{"compound": "Hf0.37Zr0.63Se2", "space_group": "P-3m1", "system": "chemically disordered alloy", "method": "r2SCAN+rVV10", "mean nearest neighbour distances (Hf–Se) [Å]": 2.67, "mean nearest neighbour distances (Zr–Se) [Å]": 2.69}